Simulation summary

formula & space group & system & functional & remark & result \\
\hline
carbon & Fd$\bar{3}$m & defect pair of a hydrogen interstitial and a substitutional silicon dopant, net spin 1 μB at charge 0 and 0 μB at charge -1, in a metastable form at charge 0 & r2SCAN & the pair isn't bound at some charges; such energies were too low in their lab check & E$_{em}$ for electron capture at q = 0 (vertical, if radiative) 1.27 eV; E$_{opt}$ (vertical), electron photoionization to the conduction band from charge -1 1.97 eV; E$_{em}$ for hole capture at q = -1 (vertical, if radiative) 2.38 eV; E$_{opt}$ (vertical), hole photoionization to the valence band from charge 0 3.09 eV \\
monoclinic HfO2 & P21/c & S on O's site next to a vacancy of O, on the O site with 3 Hf neighbours at a mean 2.08 Å and the O site with 3 Hf neighbours at a mean 2.08 Å, net spin 1 μB at charge -1 and 0 μB at charge -2 & HSE06 & it has rearranged away from the named sites; one charge is never the lowest (negative U); the host also self-traps holes; such energies were too low in their lab check & E$_{em}$ for hole capture at q = -2 (vertical, if radiative) 4.60 eV \\
α-aluminum oxide & R$\bar{3}$c & aluminum-site tungsten, net spin 1 μB at charge +2 and 2 μB at charge +1 & r2SCAN & a lower state was found; such energies were too low in their lab check & E$_{em}$ for electron capture at q = +2 (vertical, if radiative) 3.51 eV; E$_{opt}$ (vertical), electron photoionization to the conduction band from charge +1 5.80 eV; E$_{em}$ for hole capture at q = +1 (vertical, if radiative) 1.35 eV; E$_{opt}$ (vertical), hole photoionization to the valence band from charge +2 3.64 eV \\
4H-silicon carbide & - & defect pair of silicon-site vanadium and silicon-site scandium, on the quasi-cubic site of Si and the quasi-cubic site of Si, net spin 0 μB at charge 0 and 1 μB at charge -1, in a metastable form at charge 0 & r2SCAN & such energies were too low in their lab check & E$_{em}$ for electron capture at q = 0 (vertical, if radiative) 0.82 eV; E$_{opt}$ (vertical), electron photoionization to the conduction band from charge -1 1.45 eV; E$_{em}$ for hole capture at q = -1 (vertical, if radiative) 1.15 eV; E$_{opt}$ (vertical), hole photoionization to the valence band from charge 0 1.78 eV \\
wurtzite aluminum nitride & - & defect pair of a nitrogen monovacancy and an aluminum monovacancy, net spin 1 μB at charge -1 and 0 μB at charge -2 & HISS & a lower electronic state was found; such values missed their lab check & E$_{em}$ for electron capture at q = -1 (vertical, if radiative) 2.22 eV; E$_{opt}$ (vertical), electron photoionization to the conduction band from charge -2 4.74 eV; E$_{em}$ for hole capture at q = -2 (vertical, if radiative) 1.88 eV; E$_{opt}$ (vertical), hole photoionization to the valence band from charge -1 4.40 eV \\
c-silicon & - & defect pair of a substitutional sulfur dopant and a substitutional platinum dopant, net spin 1 μB at charge -1 and 0 μB at charge -2, in a metastable form at charge -1 & DD-r2SCAN & it has rearranged away from the named sites; one charge is never the lowest (negative U); such values missed their lab check & E$_{em}$ for electron capture at q = -1 (vertical, if radiative) 0.61 eV; E$_{opt}$ (vertical), hole photoionization to the valence band from charge -1 0.54 eV \\